According to HISS, barium incorporated on the hafnium sublattice in monoclinic hafnia (net spin 1 μB at charge -1 and 0 μB at charge -2) (remark: one charge is never the lowest (negative U); the host also self-traps holes; from an extrapolated curve; such barriers missed their lab check, and real ones can be far lower) has a classical capture barrier from the configuration-coordinate curves (hole capture at charge -2) of 0.10 eV.